First-principles data

r²SCAN on HSE06 geometries run on wurtzite AlN (P63mc), Li on Al's site next to S on N's site, charge +2, spin 3/2, about C3v symmetry, nucleus: N with 4 Al at 1.85 to 1.90 Å, 2.95 Å from the atom with the most spin, mean of 6 alike (remark: the ground state is unsure; in a test radical the isotropic part was over 25% off the all-electron value) finished: isotropic ¹⁴N hyperfine coupling a = 0.44 MHz, axial ¹⁴N hyperfine coupling b (A∥ = a + 2b) = 0.47 MHz
DD-PBE0 on HSE06 geometries run on GaN, Cd(Ga)-F(i), charge -1, spin 1/2, about C1 symmetry, nucleus: N with 3 Ga at 1.88 to 2.02 Å and 1 Cd at 2.52 Å, with the most spin finished: isotropic ¹⁴N hyperfine coupling a = 23.2 MHz, axial ¹⁴N hyperfine coupling b (A∥ = a + 2b) = 34.4 MHz, quadrupole coupling eQVzz/h of ¹⁴N = 4.48 MHz, net spin on the atom (in its Voronoi cell) = 0.723 electrons
HSE06 hybrid DFT run on BN (F-43m), Mn(B), charge 0, spin 2, about D2d symmetry, nucleus: N with 4 B at 1.54 to 1.57 Å, 3.99 Å from the atom with the most spin, mean of 4 alike (remark: the ground state is unsure) finished: isotropic ¹⁴N hyperfine coupling a = 1.05 MHz, axial ¹⁴N hyperfine coupling b (A∥ = a + 2b) = 0.19 MHz, quadrupole coupling eQVzz/h of ¹⁴N = -0.47 MHz, field-gradient asymmetry η = 0.09, net spin on the atom (in its Voronoi cell) = 0.008 electrons, net s spin on the atom (in its PAW sphere) = 0.001 electrons
PBEsol on HSE06 geometries run on baddeleyite (ZrO2), N(O)-Y(Zr), charge +3, spin 1/2, on the O site with 3 Zr at a mean 2.09 Å, about C1 symmetry, nucleus: N with 2 O at 1.34 to 1.36 Å and 2 Zr at 2.42 to 2.62 Å, part of the defect and with the most spin finished: isotropic ¹⁴N hyperfine coupling a = 23.2 MHz, axial ¹⁴N hyperfine coupling b (A∥ = a + 2b) = 34.8 MHz, quadrupole coupling eQVzz/h of ¹⁴N = 4.83 MHz, net spin on the atom (in its Voronoi cell) = 0.574 electrons
r²SCAN on HSE06 geometries run on beta-Si3N4, Rh(Si), charge -2, spin 3/2, about Cs symmetry, nucleus: N with 2 Si at 1.64 Å and 1 Rh at 2.04 Å, 2.04 Å from the atom with the most spin, mean of 2 alike (remark: in a test radical the isotropic part was over 25% off the all-electron value) finished: isotropic ¹⁴N hyperfine coupling a = 7.13 MHz, axial ¹⁴N hyperfine coupling b (A∥ = a + 2b) = 1.57 MHz